Simulation summary

Within PBE0, oxygen replacing nitrogen complexed with a silicon-on-nitrogen antisite (O_N–Si_N) in beta-Si₃N₄ (remark: the host may rearrange around O_N(0)) is found to have a pair binding energy (O_N⁰ + Si_N⁻ -> (O_N-Si_N)⁻, energy released on pairing) of 0.93 eV.

A hydrogen interstitial defect (Hᵢ) in MgZrN₂ [R3̄m, no. 166] was studied in DD-RSH-CAM, where its ε(+/0) − Ev equals 2.23 eV and its donor ionization energy (+/0) equals 0.00 eV.

Within DD-RSH-CAM, an iodine-site vacancy (V_I) in Ra₂B₅O₉I [Pnn2, no. 34] (Wyckoff site 2b, x = 0, y = 0.5, z = -0.13) is found to have an ε(+/0) − Ev of 4.45 eV, a donor ionization energy (+/0) of 2.39 eV, an acceptor ionization energy (0/−) of 6.12 eV and an Ec − ε(0/−) of 0.72 eV.

Within r2SCAN, the Sr₂ScIrO₆(201̄) surface [C2/m, no. 12] (top layer a half layer of Sc, then 2 O) is found to have an E_surf of 1.67 J m⁻².

Within HSE06, Si on Ge's site next to a vacancy of Ge in diamond-cubic Ge [Fd-3m] (remark: another spin is within 0.1 eV) is found to have a net spin magnetic moment ms at defect charge 0 of 0 μB, a net spin magnetic moment ms at defect charge -1 of 1 μB and a net spin magnetic moment ms at defect charge -2 of 2 μB.

Scandium replacing aluminum (Sc_Al) in α-Al₂O₃ (at the chemical potential limit most favorable to the defect) was studied in r²SCAN with HSE06 band edges, where its formation energy (charge -1, Fermi level at VBM) equals 8.96 eV and its formation energy (charge -2, Fermi level at VBM) equals 17.34 eV.

Within r²SCAN with HSE06 band edges, cobalt replacing magnesium (Co_Mg) in cubic Mg₂Ge (at the chemical potential limit most favorable to the defect) is found to have a formation energy (charge +2, Fermi level at VBM) of 2.46 eV, a formation energy (charge +1, Fermi level at VBM) of 1.80 eV, a formation energy (charge 0, Fermi level at VBM) of 1.50 eV, a formation energy (charge -1, Fermi level at VBM) of 1.73 eV and a formation energy (charge -2, Fermi level at VBM) of 2.88 eV.

Migration of the bromine interstitial in wurtzite AlN (+1 charge state) was studied in HSE06 (remark: In r2SCAN another form that isn't compact lies up to 0.2 eV below the one that the barrier counts from; this method missed its lab check), where its E_mig for diffusion in three dimensions equals 1.74 eV.

Within HSE06, barium replacing hafnium complexed with barium replacing hafnium (Ba_Hf–Ba_Hf) in baddeleyite-type HfO₂ (remark: a lower state of Ba_Hf–Ba_Hf(+1) may be missing; the host may rearrange around Ba_Hf(+1); a lower state of Ba_Hf(+1) may be missing; the host may rearrange around Ba_Hf(0)) is found to have a pair binding energy (Ba_Hf⁰ + Ba_Hf⁺ -> (Ba_Hf-Ba_Hf)⁺, energy released on pairing) of 1.94 eV.

Within HSE06, a selenium-site vacancy (V_Se) in BiAl₂Se₄ [P4/nnc, no. 126] is found to have an ε(2+/0) − Ev of 1.54 eV, an Ec − ε(2+/0) of 1.48 eV, an ε(0/2−) − Ev of 1.75 eV, an Ec − ε(0/2−) of 1.27 eV, an ε(2−/3−) − Ev of 2.50 eV and an Ec − ε(2−/3−) of 0.52 eV.

A zirconium-on-barium antisite (Zr_Ba) in Ba₄Zr₃O₁₀ [I4/mmm, no. 139] (crystallographic site 4e, x/a = 0, y/b = 0, z/c = 0.3) was studied in HSE06 (remark: further charges may be stable), where its ε(2+/0) − Ev equals 4.50 eV and its Ec − ε(2+/0) equals 0.18 eV.

Within r2SCAN, the Co₃GaGe₂(0001) surface [P6/mmm, no. 191] (top layer Co₃Ga, then 2 Ge) is found to have a workfunction of 4.93 eV.